Computed values

Crystal, Symmetry, Case, Theory, Remark, Result, observed
Cd3SeSTe, "C222_1, No. 20", -, HSE06, -, formation energy per atom -0.69 eV per atom, -
Ti2Ge5C7, R3m, +2.4% biaxial strain in the (0001) plane, PBEsol, -, theoretical VBM–CBM gap 1.01 eV, -
Mg5Se2STe2, Cm, -, revTPSS, -, directionally averaged hole effective mass (harmonic mean) 0.620 m0, -
ordered SnS0.4Te0.6, "Cm, No. 8", -, PBEsol, -, polycrystalline shear modulus in the Voigt-Reuss-Hill approximation 27.90 GPa; aggregate Young's modulus Y (VRH) 69.65 GPa; Poisson's ratio (Hill) 0.248; longitudinal acoustic velocity (polycrystalline average) 3.663 km/s; transverse elastic wave velocity in the polycrystal 2.120 km/s; θ_D from the mean sound velocity 231.2 K, -
BeZn2, I4/mmm, -, HSE06, -, volume per atom 12.7 Å3/atom, -
Sr2La2O2S3, "C2/m, No. 12", -, MACE-MPA-0 (machine-learned potential), -, volume per atom 25.2 Å3/atom, -
RhNi, "P4/mmm, No. 123", -, r2SCAN, -, lattice constant a 2.632 Å; cell length c 3.510 Å; mass per unit volume 11.03 g/cc; average nearest-neighbor distance ⟨d_NN⟩ 2.558 Å, -
2H delafossite YCuO2, -, -1.6% strain applied along the [0001] axis, DD-RSH-CAM, -, theoretical VBM–CBM gap 4.91 eV, unstrained YCuO2 (phase not stated): optical gap = 3.5 eV
Co2CrS4, "P-42m, No. 111", -, r²SCAN+rVV10, doubtful, volume per atom 19.4 Å3/atom, -
IrPt, R-3m, -, r2SCAN, -, elastic stiffness c13 211.9 GPa; elastic stiffness c33 567.2 GPa; elastic stiffness c44 149.8 GPa; Poisson's ratio (Hill) 0.316; longitudinal acoustic velocity (polycrystalline average) 4.827 km/s; transverse elastic wave velocity in the polycrystal 2.502 km/s, -
Rh3Ir, "Pm-3m, No. 221", +3% strain applied along the [001] axis, GAM, without LO-TO splitting, top zone-centre optical mode 237 cm⁻¹, -
MoMnIrSi, "Imm2, No. 44", -, AM05, doubtful, DOS within ~0.4 eV of E_F 0.410 states/eV per atom; spin polarisation of the electronic states near the Fermi level 26.85 %; maximum site-projected spin moment 2.589 μB, -